Simulation summary

We ran r2SCAN on tetragonal Ni₄CoMnMg₂N₂ (#139) (remark: not the ground state; doubtful: two programs disagree under PBEsol) and found that its K_0 is 170 GPa.
When tetragonal Al₅Co₄Mn (#123) is calculated with r2SCAN (remark: doubtful), the K_0 is 152 GPa.
When tetragonal Al₂AgV (#123) is calculated with PET-OMat-S (machine-learned potential), the K_0 is 118 GPa.
When tetragonal MnScGe (#129) is calculated with PBEsol, the K_0 is 118 GPa.
We ran SevenNet-0 (machine-learned potential) on trigonal NiCo₃Rh₂ (#156) and found that its K_0 is 249 GPa.
We ran PET-OMAD-S (machine-learned potential) on orthorhombic InAlAu₁₂Pd₂ (#65) and found that its K_0 is 159 GPa.
We ran PBEsol on rhombohedral AuBa₂O₂F (#166) and found that its K_0 is 47 GPa.
We ran PET-MAD-S 1.6 (machine-learned potential) on orthorhombic In₃RhIr₂TiZr₂ (#38) and found that its K_0 is 141 GPa.
We ran MACE-MPA-0 (machine-learned potential) on trigonal AlFe₂ (#164) and found that its K_0 is 178 GPa.
When TaRhCu2Ni2 (Imm2) is calculated with r2SCAN, the K_0 is 236 GPa.
When monoclinic Al₂Si₂O₇ (#14) is calculated with PBEsol, the K_0 is 139 GPa.
We ran PET-OMat-S (machine-learned potential) on Nb6Mo5Rh (Immm) and found that its K_0 is 213 GPa.
When trigonal ZnBaO₂ (#152) is calculated with HSE06, the K_0 is 92 GPa.
When tetragonal Al₂ZnSiAs₄ (#121) is calculated with r2SCAN, the K_0 is 76 GPa.
We ran PBEsol on orthorhombic Zn₂HgS₂Te (#44) and found that its K_0 is 61 GPa.
We ran SevenNet-0 (machine-learned potential) on monoclinic MoW₃Ge₂Si₆ (#12) and found that its K_0 is 196 GPa.
When monoclinic ZnPb₃STe₂Se (#6) is calculated with r2SCAN, the K_0 is 27 GPa.
We ran EAM (force field) on orthorhombic Co₃Ta₂ (#43) (remark: doubtful: it relaxed to a cell whose proportions differ from the given one's by over 8%) and found that its K_0 is 175 GPa.
We ran PBEsol on orthorhombic Ga₂CuPd₃ (#72) and found that its K_0 is 162 GPa.
We ran PBEsol on tetragonal Ga₂ZrHf (#119) and found that its K_0 is 129 GPa.
We ran MACE-MPA-0 (machine-learned potential) on rhombohedral ZnK₄AsP (#160) and found that its K_0 is 15 GPa.
We ran SevenNet-0 (machine-learned potential) on monoclinic Pd₁₂Rh₂Co (#12) and found that its K_0 is 170 GPa.
When hexagonal Pd₆Y₂Sb₃ (#189) is calculated with MACE-MPA-0 (machine-learned potential), the K_0 is 77 GPa.
We ran MACE-MPA-0 (machine-learned potential) on Ba5Ta2Nb2O15 (P3m1) and found that its K_0 is 113 GPa.
When W (Im-3m) is calculated with HSE06, the K_0 is 328 GPa. When it is measured, the bulk modulus is 323 GPa (bcc).
We ran HSE06 on hexagonal Fe₅Mn (#191) and found that its K_0 is 332 GPa.
When monoclinic Ni₃Te₂Se₄ (#12) is calculated with PBEsol, the K_0 is 98 GPa.
When hexagonal Ga₂RuY₆ (#189) is calculated with PBEsol, the K_0 is 65 GPa.
We ran MACE-MPA-0 (machine-learned potential) on TlInAs2P4Se12 (P1) and found that its K_0 is 6 GPa.
When monoclinic Zn₃Ag₂Au₆ (#12) is calculated with PET-OMat-S (machine-learned potential), the K_0 is 111 GPa.
When Mn2Ti3O8 (C2/m) is calculated with MACE-MPA-0 (machine-learned potential) (remark: not the ground state), the K_0 is 149 GPa.
When Mn2CoNi12 (C2/m) is calculated with MACE-MPA-0 (machine-learned potential), the K_0 is 176 GPa.